Simulation summary

α-quartz SiO2 (space group P3221), C on O's site next to interstitial Cu, charge +1, spin 1, about C1 symmetry, nucleus: O with 2 Si at 1.64 to 1.68 Å and 1 Cu at 2.05 Å, 2.6 Å from the atom with the most spin; HSE06 (remark: the ground state is unsure); ¹⁷O Fermi contact term: -24.3 MHz; b(¹⁷O) in A∥ = a + 2b: -6.11 MHz; spin density integrated over the atom's Voronoi cell: 0.073 electrons; site-projected net spin of s character (PAW sphere): 0.006 electrons; l = 1 component of the spin population in the atom's PAW sphere: 0.060 electrons
m-HfO2, Ti_Hf, charge +1, spin 1/2, about C1 symmetry, nucleus: O with 3 Hf at 2.03 to 2.18 Å, 2.76 Å from the atom with the most spin; r2SCAN on HSE06 geometries (remark: in a test radical the isotropic part was over 25% off the all-electron value); ¹⁷O Fermi contact term: -9.69 MHz; b(¹⁷O) in A∥ = a + 2b: -9.08 MHz
α-Al2O3 (space group R-3c), interstitial N, charge +1, spin 1, about C1 symmetry, nucleus: O with 1 N at 1.26 Å and 2 Al at 1.86 to 2.16 Å, 1.26 Å from the atom with the most spin; PBEsol on HSE06 geometries (remark: a lower, rearranged state exists; the ground state is unsure); ¹⁷O Fermi contact term: -10.5 MHz; b(¹⁷O) in A∥ = a + 2b: 24.7 MHz; oxygen-17 quadrupole coupling constant (QCC): -6.26 MHz; spin density integrated over the atom's Voronoi cell: 0.531 electrons
wurtzite ZnO (space group P63mc), vanadium (V, which isn't a vacancy) on Zn's site, charge +2, spin 1/2, about Cs symmetry, nucleus: O with 4 Zn at 1.95 to 1.99 Å, 3.79 Å from the atom with the most spin, mean of 2 alike; HSE06; ¹⁷O Fermi contact term: -0.79 MHz; b(¹⁷O) in A∥ = a + 2b: -0.27 MHz; oxygen-17 quadrupole coupling constant (QCC): 0.36 MHz; asymmetry parameter η: 0.75; spin density integrated over the atom's Voronoi cell: 0.001 electrons
m-ZrO2, La_Zr, charge +1, spin 1, about C1 symmetry, nucleus: O with 2 Zr at 2.05 to 2.24 Å, 1 O at 2.29 Å and 1 La at 2.36 Å, with the most spin, mean of 2 alike; DD-PBE0 on HSE06 geometries (remark: a lower, rearranged state exists); ¹⁷O Fermi contact term: -27.8 MHz; b(¹⁷O) in A∥ = a + 2b: -39.4 MHz; oxygen-17 quadrupole coupling constant (QCC): -8.35 MHz; spin density integrated over the atom's Voronoi cell: 0.492 electrons
InGaZnO4 (space group P2/m, No. 10), Zn_Ga–Zn_Ga center, Ga and Zn ordered in rows, charge 0, spin 1, about C2h symmetry, nucleus: O with 1 Ga at 1.88 Å and 3 Zn at 1.95 to 2.20 Å, 2.8 Å from the atom with the most spin, mean of 4 alike; DD-PBE0 on HSE06 geometries; ¹⁷O Fermi contact term: -1.95 MHz; b(¹⁷O) in A∥ = a + 2b: -2.98 MHz; oxygen-17 quadrupole coupling constant (QCC): 3.81 MHz; spin density integrated over the atom's Voronoi cell: 0.030 electrons
ordered Hf0.5Zr0.5O2 (space group Pc, No. 7), C_O–V_O center, polar orthorhombic phase, Hf and Zr in alternate (001) planes, charge -1, spin 1/2, on the O site with 1 Hf and 2 Zr at a mean 2.11 Å and the O site with 2 Hf and 2 Zr at a mean 2.19 Å, about C1 symmetry, nucleus: O with 2 Hf at 2.03 to 2.12 Å and 1 Zr at 2.17 Å, 3.19 Å from the atom with the most spin; HSE06 (remark: this charge is never the stable one); ¹⁷O Fermi contact term: -14.1 MHz; b(¹⁷O) in A∥ = a + 2b: -3.49 MHz; oxygen-17 quadrupole coupling constant (QCC): 1.46 MHz; asymmetry parameter η: 0.69; spin density integrated over the atom's Voronoi cell: 0.045 electrons; site-projected net spin of s character (PAW sphere): 0.002 electrons
Si2N2O (space group Cmc21, No. 36), Al_Si–H_i center, charge +1, spin 1/2, about C1 symmetry, nucleus: O with 2 Si at 1.61 to 1.65 Å, 2.68 Å from the atom with the most spin; r2SCAN on HSE06 geometries (remark: in a test radical the isotropic part was over 25% off the all-electron value); ¹⁷O Fermi contact term: -1.28 MHz; b(¹⁷O) in A∥ = a + 2b: -5.20 MHz